Computed values

Formula & Symmetry & System & Theory & Remark & Surface energy per unit area [J/m^2] \\
\hline
(010)-oriented Hg$_{2}$SnCs$_{2}$Te$_{4}$ surface & C2/m & thickness t = 9.4 Å & r2SCAN+rVV10 & - & 0.30 \\
(010)-oriented Sc$_{2}$S$_{3}$ surface & C2/c & thickness t = 21.7 Å & SevenNet-0 (machine-learned potential) & - & 0.48 \\
(10$\bar{1}$0)-oriented InRhLa surface & P$\bar{6}$2m & thickness t = 19.6 Å & PBEsol & - & 1.13 \\
(100)-oriented Zn$_{4}$BeSe$_{3}$Te$_{2}$ surface & Imm2 & thickness t = 6.1 Å & PET-OMAD-S+D3(BJ) (machine-learned potential) & - & 0.65 \\
(11$\bar{2}$0)-oriented CaRbCl$_{3}$ surface & R3c & thickness t = 3.8 Å & r2SCAN & - & 0.31 \\
Ag2CuSnSe4 & I-42m & (100) surface, 8.5 Å film & BEEF-vdW & doubtful: it includes the strain energy of another functional's geometry & 0.45 \\
(110)-oriented InHf$_{2}$B$_{2}$ surface & Cmmm & thickness t = 9.1 Å & r2SCAN & - & 2.26 \\
(11$\bar{2}$0)-oriented ordered Hf$_{0.75}$Ti$_{0.25}$P surface & P3m1 & thickness t = 7.2 Å & SevenNet-0 (machine-learned potential) & - & 1.47 \\
LiGaSi & F-43m & (110) surface, 4.1 Å film & r2SCAN & - & 0.86 \\
(100)-oriented Pd$_{2}$CoFe surface & I4/mmm & thickness t = 7.5 Å & r2SCAN & doubtful: it includes the strain energy of another functional's geometry & 1.99 \\
(010)-oriented TlCs$_{2}$As surface & P2$_{1}$/m & thickness t = 5.0 Å & r2SCAN & - & 0.18 \\
(100)-oriented Ga$_{2}$Cu$_{4}$Au$_{5}$ surface & C2/m & thickness t = 4.3 Å & PBEsol & - & 1.35 \\
Sc2MnGe2 & P4/mbm & (100) surface, 13.0 Å film & r2SCAN+rVV10 & not the ground state; doubtful: it includes the strain energy of another functional's geometry & 1.83 \\
(010)-oriented Ag$_{4}$SiSe$_{4}$ surface & Cm & thickness t = 4.4 Å & HISS & doubtful: it includes the strain energy of another functional's geometry & 0.39 \\
Pb2OF2 & P42/nmc & (100) surface, 12.3 Å film & SevenNet-0 (machine-learned potential) & - & 0.23 \\
(100)-oriented ZrSe$_{2}$ surface & Pca2$_{1}$ & thickness t = 6.7 Å & PET-OMat-S (machine-learned potential) & - & 0.62 \\
TiSiSb & P4/nmm & (100) surface, 5.4 Å film & HSE06 & doubtful: it includes the strain energy of another functional's geometry & 1.64 \\
(100)-oriented Au$_{3}$Pd$_{4}$Sc surface & I4/mmm & thickness t = 6.1 Å & PBEsol & - & 1.63 \\
VCoSi & Pnma & (001) surface, 13.5 Å film & BLYP & doubtful: it includes the strain energy of another functional's geometry & 2.38 \\
(010)-oriented Rb$_{5}$H$_{3}$Cl$_{2}$ surface & C2/m & thickness t = 6.5 Å & HSE12s & doubtful: it includes the strain energy of another functional's geometry & 0.23 \\
FeCoSb4 & P2/m & (110) surface, 11.2 Å film & r2SCAN & doubtful: it includes the strain energy of another functional's geometry & 0.87 \\
(11$\bar{2}$0)-oriented SnNi$_{2}$Sb surface & P$\bar{6}$m2 & thickness t = 3.9 Å & vdW-DF & doubtful: it includes the strain energy of another functional's geometry & 0.75 \\
NiAu2Zn3 & P4/mmm & (101) surface, 8.6 Å film & WC & doubtful: it includes the strain energy of another functional's geometry & 1.32 \\
Fe8Ga & I4/mmm & (110) surface, 6.0 Å film & MACE-MPA-0 (machine-learned potential) & - & 2.58 \\
RuPS & P21/c & (001) surface, 8.1 Å film & BLYP & doubtful: it includes the strain energy of another functional's geometry & 0.61 \\
(001)-oriented Ru$_{6}$Ta$_{5}$Zr surface & P2/m & thickness t = 20.4 Å & PBEsol & - & 2.45 \\
(100)-oriented Cu$_{2}$Ba$_{2}$O$_{3}$ surface & C2/m & thickness t = 6.5 Å & SG4 & - & 0.48 \\
(110)-oriented TcSrO$_{3}$ surface & C2/m & thickness t = 10.4 Å & r2SCAN+D3(BJ)-ATM & - & 0.99 \\
(001)-oriented SnLa surface & Cmcm & thickness t = 8.8 Å & PBEsol & - & 0.91 \\
(101)-oriented WVGe$_{4}$ surface & P4/mmm & thickness t = 9.1 Å & rev-vdW-DF2 & doubtful: it includes the strain energy of another functional's geometry & 1.66 \\
Ba2Se3 & I41md & (110) surface, 6.4 Å film & HSE06 & - & 0.41 \\
HfAgZn & P-62m & (10-10) surface, 20.1 Å film & HSE06 & doubtful: it includes the strain energy of another functional's geometry & 1.62 \\